Calculated properties

Q: What does PBEsol (partly with r2SCAN force constants) + T-matrix and Boltzmann transport give for a Se-on-C substitution in 3C-CSi (1×10²⁰ cm⁻³ of defects in the +2 charge state, neglecting phonon-carrier scattering) (remark: the same calculation in r2SCAN missed its lab check on dopants that give free carriers)?
A: The mean phonon-defect scattering rate from the mass change alone (2 THz) is 0.51 ns⁻¹, the mean phonon-defect scattering rate from the mass change alone (3 THz) is 3.6 ns⁻¹, the mean phonon-defect scattering rate from the mass change alone (4 THz) is 20 ns⁻¹, the mean phonon-defect scattering rate from the mass change alone (6 THz) is 260 ns⁻¹, the mean phonon-defect scattering rate from the mass change alone (8 THz) is 89 ns⁻¹ and the mean phonon-defect scattering rate from the mass change alone (12 THz) is 70 ns⁻¹.